Simulation summary

Crystal & Case & Functional & Remark & Distance from the F solute to the nearest Ta atom [angstrom] & Distance from the F solute to the nearest Ni atom [angstrom] & Distance from the F solute to the nearest N atom [angstrom] & Distance from the F solute to the nearest Si atom [angstrom] & net atomic charge of the F solute (Bader) [e] & Voronoi polyhedral volume of the F solute atom [Å³] \\
\hline
interstitial F at the coincidence interface of Si-terminated NiSi2(111) with Ta-terminated WC-type TaN(0001) & most stable site, one solute atom per 0.88 nm², matched at 7:12 surface cells, rotated by 10.9°, TaN strained by -1% and -1% & r²SCAN & an idealized interface, with no sites tried inside the TaN & 2.05 & 2.42 & 2.60 & 2.62 & -0.80 & 11.9 \\